DFT results

- HfAuSn (F4̄3m): DFT (LDA) density of states N(E) averaged over approximately EF ± 0.2 eV 0.746 states/eV per atom, average Fermi velocity 4.169 10⁵ m/s, VRH shear modulus G 26.53 GPa, E_VRH 74.77 GPa, C11 164.4 GPa, C12 123.1 GPa
- FrLuTe₂ (P6₃/mmc): DFT-PBEsol calculated energy gap 1.14 eV
- LaYSiSe (R3m), on the lattice of LaYGeSe: DFT-PBEsol (remark: doubtful) room-temperature resistivity 51.8 micro-ohm cm
- PtNO₂F₆ (Cmmm), at 1.5 GPa: r2SCAN+D3(BJ) density of states N(E) averaged over approximately EF ± 0.2 eV 0.534 states/eV per atom, spin polarisation near the Fermi level -93.97 %, maximum atom-resolved spin moment 0.416 Bohr magnetons
- ScAuO₂ (P6₃/mmc): AM05 electron effective mass 0.59 m₀
- Ra₃SrO₄ (Cmmm): DFT (r2SCAN) (remark: without LO-TO splitting) highest phonon wavenumber at q = 0 (without LO–TO splitting) 408 cm-1
- V₅Mo (P3̄m1), -1.2% biaxial strain in the (0001) plane: DFT-PBEsol (remark: without LO-TO splitting) highest phonon wavenumber at q = 0 (without LO–TO splitting) 293 cm-1
- VIrCo (P6₃/mmc), +0.75% biaxial strain in the (0001) plane: hybrid DFT (HSE06) volume per atom 12.2 A^3/atom
- LuBS3 (C2/m): DFT-PBEsol polycrystalline transverse sound velocity 2.852 km/s, Debye temperature derived from elastic moduli 368.1 K
- Fr₂RhF₅ (P4/mmm): hybrid DFT (HSE06) calculated energy gap 2.48 eV
- LiScBr₄ (P2/m): PET-OMAD-S+D3(BJ) (machine-learned potential) softest optical mode frequency at q = 0 (negative if unstable) 69.93 cm-1
- FrCsAgTlCl6 (F-43m): DFT (r2SCAN) volume per atom 30.0 A^3/atom
- Ga2Si2O7 (C2/m): SevenNet-l3i5 (machine-learned potential) softest optical mode frequency at q = 0 (negative if unstable) 84.26 cm-1
- Ag₂GaBTe₃Se (P1): PBEsol+D3 formation energy per atom -0.03 eV/atom
- Sn₂C₃ (I4̄m2): MACE-MPA-0 (machine-learned potential) softest optical mode frequency at q = 0 (negative if unstable) -434.1 cm-1
- Ta₃NbCN₃ (Pm): PET-OMAD-S (machine-learned potential) bulk modulus B 302 GPa
- Zr₃Rh₂AuAl₃ (P6̄2m): DFT-PBEsol C44 85.38 GPa, Voigt-Reuss-Hill Poisson ratio ν_VRH 0.326, polycrystalline longitudinal elastic wave velocity vl 5.412 km/s, polycrystalline transverse sound velocity 2.752 km/s, Debye temperature derived from elastic moduli 354.8 K
- TaV₃Mo₄ (Pmmm): DFT-PBEsol softest optical mode frequency at q = 0 (negative if unstable) 100.1 cm-1, e-ph coupling constant 0.305, electronic mean free path ℓ at 300 K 11.70 nm
- Sn₃Si₆C (Imm2): DFT (r2SCAN) volume per atom 21.8 A^3/atom
- La₂Ag₂O₅ (C2/m), -4.5% biaxial strain in the (100) plane, other dimensions held: optB88-vdW density of states N(E) averaged over approximately EF ± 0.2 eV 0.261 states/eV per atom
- Al₃Sn (Pm3̄m): hybrid DFT (HSE06) calculated energy gap 0.00 eV
- Al₃As₂Sb (P3m1): r2SCAN+D3(BJ) electron effective mass 0.33 m₀
- CaLaPb₆ (Fm3̄m): DFT (LDA) bulk modulus B 55 GPa
- Cd₂HgSeTe₂ (Cm), +1.12% shear strain between [001] and [010]: DFT (r2SCAN) E_strain 0.266 meV/atom, shearing stress 0.230 GPa
- CdHgZn₃Se₅ (Imm2): DFT-PBEsol orientationally averaged effective hole mass (harmonic average) 0.121 m₀, VRH shear modulus G 21.79 GPa, E_VRH 58.23 GPa, Voigt-Reuss-Hill Poisson ratio ν_VRH 0.336, polycrystalline longitudinal elastic wave velocity vl 3.808 km/s
- ordered Ge₀.₅Si₂.₅N₄ (F4̄3m): DFT (r2SCAN) volume per atom 8.5 A^3/atom
- Zn₃SiGe₂P₆ (C2): PET-MAD-S 1.6+D3(BJ) (machine-learned potential) formation energy per atom -0.30 eV/atom
- Cu₃AsSe₄ (P4̄3m): DFT-PBEsol bulk modulus B 73 GPa
- CuSnBi (P63mc): PET-OMAD-S (machine-learned potential) volume per atom 23.9 A^3/atom
- PbCdSe2 (R-3m), +2% uniaxial strain along [0001]: DFT (r2SCAN) a-axis length 4.167 Å, c-axis length 20.97 Å, theoretical density 7.544 g/cm^3, avg. NN distance rNN 2.926 Å, shortest Pb–X distance (X in the first shell) 3.078 Å, first-shell Pb bond distance (max.) 3.078 Å
- LiYS₂ (I4₁/amd), -1.6% biaxial strain in the (001) plane: DFT-PBEsol low-frequency dielectric constant 20.9
- ScSi₂ (Cmcm): rev-vdW-DF2 density of states N(E) averaged over approximately EF ± 0.2 eV 0.372 states/eV per atom